Tl2GeCl4 [I4/mmm]
functional: r2SCAN+rVV10
effective mass of electrons: 0.31 m_e

Ba5P2O2 [Fmmm]
functional: r2SCAN+rVV10
effective mass of electrons: 0.44 m_e

CsNBr [P-3m1]
functional: r2SCAN+rVV10
effective mass of electrons: 8.00 m_e

TlLaBr [P-3m1]
functional: r2SCAN+rVV10
effective mass of electrons: 0.73 m_e

C4H12BN [P-1]
functional: r2SCAN+rVV10
effective mass of electrons: 1.50 m_e

CsCaVS4 [P21/m]
functional: r2SCAN+rVV10
effective mass of electrons: 2.00 m_e

K2TiOS2 [C2/c]
functional: r²SCAN
effective mass of electrons: 1.70 m_e

Cs2PdCdH6 [Fm-3m]
functional: r²SCAN
effective mass of electrons: 0.51 m_e

NaLiZrSe3 [P21/m]
functional: r²SCAN
effective mass of electrons: 1.20 m_e

KCuO [I4/mmm]
functional: r²SCAN
effective mass of electrons: 0.69 m_e

Cu3VTe3Se [R3m]
functional: r²SCAN
effective mass of electrons: 2.20 m_e

Na2BiInCl6 [R3]
functional: r2SCAN+rVV10
effective mass of electrons: 2.60 m_e

Cs2Te5 [Cmcm]
functional: r2SCAN+rVV10
effective mass of electrons: 0.35 m_e

Ba4Te3F2 [C2/m]
functional: r2SCAN+rVV10
effective mass of electrons: 0.48 m_e

Na2ZnO2 [P21/c]
functional: r²SCAN
effective mass of electrons: 0.34 m_e

LiMn2Cr3O8 [R3m]
functional: r2SCAN+U
effective mass of electrons: 1.20 m_e

Zn2AsBr [I-42d]
functional: r2SCAN+rVV10
effective mass of electrons: 0.15 m_e

K3(CO3)F [R-3c]
functional: r²SCAN
effective mass of electrons: 0.59 m_e

K5NaF6 [C2/m]
functional: r²SCAN
effective mass of electrons: 0.56 m_e

Na4FeSbO6 [C2]
functional: r2SCAN+U
effective mass of electrons: 5.30 m_e

Rb2Y2BiO6 [C2/m]
functional: r²SCAN
effective mass of electrons: 1.80 m_e

CaPaCl6 [R-3]
functional: r2SCAN+rVV10
effective mass of electrons: 6.60 m_e

C7H11NO8Sr [P-1]
functional: r2SCAN+rVV10
effective mass of electrons: 19.00 m_e

CsBa2PaS5 [Immm]
functional: r2SCAN+rVV10
effective mass of electrons: 4.80 m_e